DFT results

BaAgF$_{5}$ [P-1] by HSE06 => calculated smallest valence-to-conduction band separation at the same k-point 2.98 eV, calculated fundamental gap including spin–orbit effects 2.98 eV
AuHf3N2 [P63/mmc] by r2SCAN => mean Bader charge on gold atoms -1.58 e, mean Bader charge on hafnium atoms 1.87 e, mean Bader charge on nitrogen atoms -2.01 e